DFT results

gas-phase Ir(Me-amd)(CO)2 + Cl -> Ir(CH3NC(CH3)NCH2)(CO)2 + HCl, Me-amd: N,N'-dimethylacetamidinate by r2SCAN-D4//ωB97X-D3(BJ) (remark: the same calculation in ωB97M-V missed its lab check on transition metals' reaction enthalpies) -> ΔH of reaction at 298 K -81.3 kJ mol⁻¹
antipolar orthorhombic HfO2 (Pbca) with 1.56% C substitution on the anion sublattice and 1.56% compensating vacancies on the O sublattice, Hf32CO62 periodic cell, no epitaxial constraint, relaxed lattice by DFT (LDA) (remark: not checked against measurements) -> shortest edge length of the pseudo-cubic unit cell 4.954 angstrom, intermediate edge length of the pseudocubic cell 5.023 angstrom, longest edge of the pseudocubic cell 5.178 angstrom
decomposition of chemisorbed or physisorbed SiCl3I to surface-bound SiCl3 and I on Si/Ti-terminated Ti5Si3(0001) by optB88-vdW//rev-vdW-DF2 (remark: not checked against measurements; the program warned about an electronic state) -> reaction energy for separately adsorbed reactants and products -2.41 eV
β-phase Si3N4 (0001) surface with areal densities of 6.0 NH2/nm² and 6.0 NH/nm², band of the Si-N stretch of NH2 bonded to Si (mixed with the motion of the slab's own bonds; 3 modes per cell) at the reacting site after the step N-H* + Hf(MeCp)2Me(OMe) → N-Hf(MeCp)2(OMe)* + CH4, slab model with a cell area of 1.5 nm² by rev-vdW-DF2 (remark: not checked against measurements; the product may have lower forms) -> IIR per cell (E ⊥ surface) 2.2 km/mol
amorphous In-Ga-Zn oxide (In:Ga:Zn = 2:1:3), O atom (bonded to 2 In and 2 Zn; 3.95 Å from the defect) at interstitial H (charge -1; as H on metal; nearest metals Zn at 1.6 Å, In at 1.9 Å, Zn at 2.4 Å, Zn at 2.5 Å and Ga at 2.9 Å) by HSE06 on r2SCAN geometries (remark: such values missed their lab check; a learned potential made the glass; usually not the lowest form at this charge) -> ¹⁷O quadrupolar coupling constant C_Q -0.64 MHz
SiH4 adsorbed on Si-terminated CoSi2(111) precovered with 0.7 iPr-dad per nm², 1.49 nm² cell, iPr-dad: 1,4-diisopropyl-1,4-diazabutadiene by rev-vdW-DF2 -> net atoms-in-molecules (AIM) charge of the adsorbate -0.03 e, ΔWF on adsorption 0.05 eV, highest harmonic wavenumber of the adsorbate 2171 cm^-1
adsorbate-free RuO2(110), ordered monolayer of the carboxylic acid C13H26O2 (R-COOH → RCOO* + H*, R = dodecyl, H* on a surface anion) by BEEF-vdW on rev-vdW-DF2 geometries (remark: not checked against measurements; r2SCAN+rVV10's magnetism here may be an artefact; a small difference, which magnifies errors; at one density or more, not every molecule is bonded to the surface; at one density or more, protons moved, so the layer isn't quite the equation's product; at one density or more, without spin, though the layer may be magnetic) -> differential reaction energy per molecule from 3.40 to 5.10 molecules/nm² (negative = favorable) -1.3 eV
4H-SiC (space group P63mc), interstitial Ir, 4H polytype, charge 0, spin 1/2, about C1 symmetry, nucleus: Si with 4 C at 1.80 to 1.89 Å, 5.38 Å from the atom with the most spin by DFT-HSE06 (remark: the isotropic part lacks core polarization) -> smallest-magnitude principal value of the ²⁹Si hyperfine tensor -12.4 MHz, ²⁹Si A-tensor principal component of second-largest magnitude -12.6 MHz, silicon-29 hyperfine interaction along the principal axis of strongest coupling -16.6 MHz